Simulation summary

Pca2₁ Hf<sub>0.5</sub>Zr<sub>0.5</sub>O<sub>2</sub> with Sc on 9.38% and V on 9.38% of the cation sites, fully relaxed, one Hf<sub>13</sub>Zr<sub>13</sub>Sc<sub>3</sub>V<sub>3</sub>O<sub>64</sub> SQS, uniform shift-across (SA) switching path through Pbcm, O passing through the cation planes by HSE06 on r²SCAN+rVV10 geometries -> calculated bandgap (at the transition state) 3.1 eV
Pd3Be (space group Cmcm), (100) top surface, current in that plane and perpendicular to [001], single crystal with fully diffuse surfaces by r²SCAN + a Boltzmann size-effect model (remark: not checked against measurements; its bulk resistivity comes from a calculation that missed its lab check) -> thin-film resistivity at 295 K and 5 nm thickness 22.3 micro-ohm cm, thin-film resistivity at 295 K and 10 nm thickness 13.7 micro-ohm cm, thin-film resistivity at 295 K and 20 nm thickness 9.38 micro-ohm cm
amorphous indium gallium zinc oxide with an atomic ratio of In:Ga:Zn = 1:2:1, O atom (neighbours Ga at 1.91 Å (which has 5 O), Ga at 2.14 Å (3 O), In at 2.16 Å (5 O), In at 2.26 Å (5 O); 3.78 Å from the defect) at an O vacancy holding one H (charge 0; as H on metal; the missing O was bonded to 2 Ga and 1 Zn; nearest metals Ga at 1.7 Å, Ga at 1.9 Å, Zn at 2.6 Å, Ga at 3.0 Å and Ga at 3.2 Å) by LAK on r²SCAN geometries (remark: a learned potential made the glass; it may ionize in a larger cell; this form is never the stable one in HSE06) -> integrated s spin density within the atom's PAW sphere 0.008 electrons, α minus β p-electron population in the atom's PAW sphere 0.042 electrons
gallium zinc oxide (amorphous, 1 Ga per 5 Zn), O atom (bonded to 4 Zn; 2.66 Å from the defect) at an O vacancy (charge +2; the missing O was bonded to 4 Zn; nearest metals Zn at 2.1 Å, Zn at 2.4 Å, Zn at 2.6 Å, Zn at 3.0 Å and Ga at 3.2 Å) by r2SCAN (remark: not checked against measurements; a learned potential made the glass; includes a lasting rearrangement of the glass; without the cell's charged background, about 0.2 eV higher per unit of positive charge; with the core hole its sign may differ) -> O 1s binding energy shift without final-state effects, relative to the O average in the defect-free film 0.45 eV, initial-state chemical shift of the O 1s XPS binding energy from the same atom's defect-free value 0.57 eV